Simulation summary

[r²SCAN shifted to the HSE06 gap] KSmPdO3 in C2/m: static refractive index n(0) = 2.14, high-frequency dielectric constant ε∞ = 4.59, refractive index at a wavelength of 589 nm = 2.24, birefringence Δn at long wavelengths = 0.299, Δn at 589 nm = 0.392, direct-transition absorption onset at α = 1 × 10⁴ cm⁻¹ = 3.02 eV
[r²SCAN+U shifted to the HSE06 gap] MnTiO3 in P-1: static refractive index n(0) = 2.26, high-frequency dielectric constant ε∞ = 5.09, refractive index at a wavelength of 589 nm = 2.38, birefringence Δn at long wavelengths = 0.232, Δn at 589 nm = 0.284, Vd = 12 [experimental value: MnTiO3 (pyrophanite): refractive index = 2.48 (at 589 nm, anisotropic crystal); MnTiO3 (pyrophanite, R-3): size of the birefringence = 0.27 (at 589 nm)]
[r²SCAN+U shifted to the HSE06 gap] SrFe3(CO3)4 in R3: static refractive index n(0) = 1.75, high-frequency dielectric constant ε∞ = 3.06, refractive index at a wavelength of 589 nm = 1.77, birefringence Δn at long wavelengths = 0.198, Δn at 589 nm = 0.213, Vd = 42
[r²SCAN shifted to the HSE06 gap] Cs3In5Ga4 in I-4m2: static refractive index n(0) = 4.91, high-frequency dielectric constant ε∞ = 24.1, refractive index at a wavelength of 589 nm = 4.43, birefringence Δn at long wavelengths = 0.409, Δn at 589 nm = 1.084, direct-transition absorption onset at α = 1 × 10⁴ cm⁻¹ = 0.67 eV